Calculated properties

At the PBEsol level, Si vacancy in Ni2Si [Pnma] (remark: the same calculation in r2SCAN missed its lab check on diffusion in compounds; a lower path may exist) shows an Em (∥ a) of 2.25 eV, a total activation enthalpy of diffusion along [100], ΔHf + ΔHm, at stoichiometry and 300 °C of 3.38 eV, a migration barrier along c of 2.34 eV and an activation energy for diffusion along c (formation + migration), stoichiometric crystal at 300 °C of 3.47 eV.
According to r2SCAN, vacancy-mediated Pt diffusion in NiAl [Pm-3m, no. 221] (occupying the Al lattice site, associated with a missing Al atom) (remark: not checked against measurements; an upper bound; activation energies built on it missed their lab check) has a migration energy for three-dimensional diffusion of 2.38 eV and a maximum saddle-point energy of the dopant-moving jumps, with the lowest dopant–vacancy pair as zero of 1.17 eV.
According to r2SCAN, the homoepitaxial Cu adatom on fcc Cu(210) (unreconstructed surface) (remark: this method missed its lab check; this ideal face wouldn't be stable in equilibrium) has a hopping barrier along [001] of 0.75 eV and a barrier height for migration crosswise to [001] of 0.88 eV.
According to r2SCAN, Si hopping between interstitial positions in TaN [P-6m2, no. 187] (remark: not checked against measurements) has a migration barrier within the (001) plane of 2.90 eV, an upper bound on the migration barrier for three-dimensional diffusion of 4.48 eV, a solution energy at the highest saddle point, relative to bulk Si of 11.84 eV, a true interstitial energy above the ground-state configuration on a host lattice site of 1.50 eV and a migration barrier for purely interstitial diffusion, without occupying a host lattice site of 1.40 eV.
According to PBEsol, a vacant Si site in Ta2Si [I4/mcm, no. 140] (remark: the same calculation in r2SCAN missed its lab check on diffusion in compounds) has a migration barrier along c of 1.39 eV and an activation energy for diffusion along c (formation + migration), stoichiometric crystal at 300 °C of 3.90 eV.
At the r2SCAN level, the Si surface vacancy on MnP-structured IrSi(011) with Si termination (lowest-energy termination, no surface reconstruction) (remark: this method missed its lab check on pure metals' adatoms; the perfect crystal would probably distort at 0 K; a lower path may exist; the crystal distorts easily, so it may depend on the cell) shows a hopping barrier along [100] of 2.61 eV.
At the r2SCAN level, Fe hopping between interstitial positions in InGaZnO4 [P2/m, no. 10] (with its cations ordered, path: the lowest for long-range travel along one line, charge +2) (remark: not checked against measurements) shows an Em of 0.65 eV.
At the r2SCAN level, vacancy-mediated Al diffusion in V2N [P-31m, no. 162] (occupying the V lattice site, associated with a missing V atom) (remark: not checked against measurements; activation energies built on it missed their lab check) shows a migration barrier within the (001) plane of 2.62 eV, an upper bound on the migration barrier for three-dimensional diffusion of 2.74 eV and a maximum saddle-point energy of the dopant-moving jumps, with the lowest dopant–vacancy pair as zero of 1.33 eV.
According to r2SCAN, Si migration by the vacancy mechanism in TiC [Fm-3m] (on C's site, paired with a vacancy of C) (remark: not checked against measurements; activation energies built on it missed their lab check) has a migration energy for three-dimensional diffusion of 2.20 eV and a maximum saddle-point energy of the dopant-moving jumps, with the lowest dopant–vacancy pair as zero of 1.51 eV.
According to r2SCAN, Ni-vacancy-assisted migration of Ni-site Zn in MnP-type NiSi (path: the lowest for long-range travel along one line) (remark: not checked against measurements) has an Em of 2.39 eV.
According to PBEsol, O-vacancy-assisted migration of O-site N in alpha-quartz SiO2 [P3_221, no. 154] (path: the lowest for long-range travel along one line, charge -1) (remark: not checked against measurements) has an Em of 4.25 eV.
According to HSE06, Al migration by the interstitial mechanism in zinc-blende GaP [F-43m] (path: the lowest for long-range travel, charge +3) (remark: not checked against measurements) has an Em of 1.22 eV, a migration volume ΔVm = ∂Em/∂P of 0.0 Å^3, a ∂Em/∂ε_biax in the (001) plane, tensile strain positive of 0 meV/%, a lower limit over orientations of the slope of hopping barrier versus tensile strain, uniaxial loading along [110] of -8 meV/% and a maximum strain derivative of the migration barrier over orientations, uniaxial stress along [110] (tensile strain positive) of 8 meV/%.
At the PBEsol level, Na hopping between interstitial positions in periclase (MgO) (path: the lowest for long-range travel, charge +1) (remark: not checked against measurements) shows an Em of 0.31 eV.
According to optB86b-vdW on r2SCAN geometries, Si hopping between interstitial positions in Ti2N [P4_2/mnm, no. 136] (remark: not checked against measurements; a lower, disordered structure isn't counted) has an activation energy for migration in the [001] direction of 0.18 eV, a migration energy for three-dimensional diffusion of 2.43 eV, a solution energy at the highest saddle point, relative to bulk Si of 3.10 eV, a true interstitial energy above the ground-state configuration on a host lattice site of 0.00 eV and a migration barrier for purely interstitial diffusion, without occupying a host lattice site of 0.18 eV.
At the HSE06 level, Hf-vacancy-assisted migration of Hf-site Si in ferroelectric orthorhombic HfO2 (path: the lowest for long-range travel along one line, charge -4) (remark: not checked against measurements) shows an Em of 3.66 eV.
At the r2SCAN level, Ca hopping between interstitial positions in alpha-Al2O3 (path: the lowest for long-range travel, charge +2) (remark: not checked against measurements) shows an Em of 3.38 eV, a migration volume ΔVm = ∂Em/∂P of 7.1 Å^3, a ∂Em/∂ε_biax in the (001) plane, tensile strain positive of 295 meV/%, a lower limit over orientations of the slope of hopping barrier versus tensile strain, uniaxial loading along [100] of 79 meV/% and a maximum strain derivative of the migration barrier over orientations, uniaxial stress along [100] (tensile strain positive) of 118 meV/%.
According to PBEsol on r2SCAN geometries, Cu hopping between interstitial positions in Ta2AlC [P6_3/mmc, no. 194] (remark: not checked against measurements) has a migration barrier within the (001) plane of 0.88 eV, an upper bound on the migration barrier for three-dimensional diffusion of 8.08 eV and a solution energy at the highest saddle point, relative to bulk Cu of 1.57 eV.
According to PBEsol, Ca hopping between interstitial positions in beta-Si3N4 (path: the lowest for long-range travel along one line, charge +2) (remark: not checked against measurements) has an Em of 0.16 eV, a migration volume ΔVm = ∂Em/∂P of 0.5 Å^3, a ∂Em/∂ε_biax in the (001) plane, tensile strain positive of -25 meV/% and a strain sensitivity of the diffusion (migration) barrier, ∂Em/∂ε, uniaxial stress along [100], tension positive of -7 meV/%.
According to RPBE on r2SCAN geometries, Ag hopping between interstitial positions in TaC [Fm-3m, no. 225] (remark: not checked against measurements) has a migration energy for three-dimensional diffusion of 2.74 eV, a solution energy at the highest saddle point, relative to bulk Ag of 13.14 eV, a true interstitial energy above the ground-state configuration on a host lattice site of 0.96 eV and a migration barrier for purely interstitial diffusion, without occupying a host lattice site of 1.79 eV.
According to RPBE, diffusion of the Al self-interstitial along the coincidence interface of Al3Sc(111) with N-terminated WC-type TaN(0001) (matched at 1:4 surface cells, rotated by 0°, TaN strained by -1.6% and -1.6%) (remark: the same calculation in r2SCAN missed its lab check; an idealized interface) has a migration barrier Em, [10-1] direction of 0.15 eV, a migration barrier Em, [-12-1] direction of 0.15 eV, a migration barrier along the easiest direction, referenced to bulk of 0.09 eV and a migration barrier in the easiest direction minus the bulk's, plus the segregation energy of -0.48 eV.
At the RPBE on r2SCAN geometries level, vacancy-mediated Al diffusion in TiN [Fm-3m, no. 225] (occupying the Ti lattice site, associated with a missing Ti atom) (remark: not checked against measurements; activation energies built on it missed their lab check) shows a migration energy for three-dimensional diffusion of 3.47 eV and a maximum saddle-point energy of the dopant-moving jumps, with the lowest dopant–vacancy pair as zero of 2.22 eV.
According to RPBE, V_Al at the fcc Al(210) surface (unreconstructed surface, larger 180-site supercell) (remark: the same calculation in r2SCAN missed its lab check on pure metals' adatoms; this ideal face wouldn't be stable in equilibrium) has a hopping barrier along [001] of 0.51 eV and a barrier height for migration crosswise to [001] of 0.51 eV.
According to r2SCAN, interstitial Si in OsSi [Pm-3m] (remark: this method missed its lab check on diffusion in compounds; uses lower magnetic states in which it wasn't relaxed) has an Em of 0.03 eV and a diffusion activation energy Q, E_f + Em, stoichiometric composition at 300 °C of 6.82 eV.
At the RPBE on r2SCAN geometries level, vacancy-mediated Co diffusion in TaSi2 [P6_222, no. 180] (occupying the Si lattice site, associated with a missing Si atom) (remark: not checked against measurements; activation energies built on it missed their lab check) shows an activation energy for migration in the [001] direction of 0.81 eV, an upper bound on the migration barrier for three-dimensional diffusion of 1.00 eV and a maximum saddle-point energy of the dopant-moving jumps, with the lowest dopant–vacancy pair as zero of 0.81 eV.
At the PBEsol level, diffusion of the Ni self-interstitial along the coincidence interface of Si-terminated NiSi2(111) with Si-terminated 3C-SiC(111) (lattices matched 9:13 by surface cells, in-plane rotation 13.9°, SiC lattice strained to fit by 2.9% and 2.9%) (remark: the same calculation in r2SCAN missed its lab check; an idealized interface; the defect's lowest form includes an antisite, and might come apart) shows a migration barrier Em, [-101] direction of 2.14 eV and a migration barrier Em, [1-21] direction of 2.14 eV.
At the RPBE level, Rh divacancy in Rh [Fm-3m] (remark: the same calculation in r2SCAN missed its lab check on diffusion in compounds, but not in pure metals) shows an Em of 0.87 eV, an activation energy of diffusion, formation plus migration of 4.20 eV and an activation energy for migration, measured from the lowest-lying metastable configuration on the path of 0.80 eV.
At the r2SCAN level, Ir-vacancy-assisted migration of Ir-site Zn in face-centered cubic Ir (path: the lowest for long-range travel) shows an Em of 2.44 eV.
At the r2SCAN level, the Cu vacancy on Al-terminated C2/m CuAl(11-1) (β = 125° unit cell, top atoms displaced to the lowest-energy structure found in the original surface cell) (remark: this method missed its lab check on pure metals' adatoms; its lowest form is Al vacancy plus Al on Cu's site; a lower path may exist; this form of the face wouldn't be stable in equilibrium) shows a hopping barrier along [1-10] of 1.44 eV, an energy difference ΔE (saddle point minus unreconstructed defect) for the [1-10] migration path of 0.88 eV, a barrier height for migration crosswise to [1-10] of 2.00 eV and an E_saddle (⊥ [1-10], relative to the unreconstructed defect) of 1.43 eV.
At the r2SCAN level, diffusion of the interstitial C in bulk Al3Sc (remark: this method missed its lab check) shows a migration energy barrier of 1.98 eV.
At the optB86b-vdW on r2SCAN geometries level, vacancy-mediated Cu diffusion in WC [P-6m2, no. 187] (occupying the W lattice site, associated with a missing W atom) (remark: not checked against measurements; activation energies built on it missed their lab check) shows a migration barrier within the (001) plane of 3.31 eV, an upper bound on the migration barrier for three-dimensional diffusion of 4.21 eV and a maximum saddle-point energy of the dopant-moving jumps, with the lowest dopant–vacancy pair as zero of 1.64 eV.
According to PBEsol, interstitial Si in RhSi [Pnma] (remark: the same calculation in r2SCAN missed its lab check on diffusion in compounds) has a migration barrier along b of 0.39 eV, a total diffusion barrier along the b axis including defect formation, at stoichiometry and 300 °C of 3.46 eV, a migration barrier along c of 0.39 eV and an activation energy for diffusion along c (formation + migration), stoichiometric crystal at 300 °C of 3.46 eV.
At the RPBE level, Si vacancy in Rh2Si [Pnma] (remark: the same calculation in r2SCAN missed its lab check on diffusion in compounds; a lower path may exist) shows a migration barrier along b of 2.72 eV, a total diffusion barrier along the b axis including defect formation, at stoichiometry and 300 °C of 4.06 eV, a migration barrier along c of 2.91 eV and an activation energy for diffusion along c (formation + migration), stoichiometric crystal at 300 °C of 4.26 eV.